[HSE06] SiO2 on a Si(001) substrate, Si dangling bond (backed by three Si, a model of the Pb1 centre) with added S near the interface, Si side of interface 2, d = 0.7 Å (remark: one site in one model; the site was built around H, so may be tight; a lower structure may be missing; not checked against measurements): sulfur binding energy (positive when bound, relative to the free atom) for a charge-conserving reaction at q = -1 = 3.57 eV, energy required to remove S as a free atom with EF at the bottom of the Si conduction band = 3.57 eV
[r²SCAN] an O vacancy with added S near the interface of amorphous Al2O3 on amorphous InGaZnO4, 0.2 Å into the amorphous InGaZnO4 from interface 1 (remark: one site in one model; a lower structure may be missing; not checked against measurements): sulfur binding energy (positive when bound, relative to the free atom) for a charge-conserving reaction at q = +2 = 2.40 eV, sulfur binding energy (positive when bound, relative to the free atom) for EF at the bottom of the conduction band of amorphous InGaZnO4 = 2.83 eV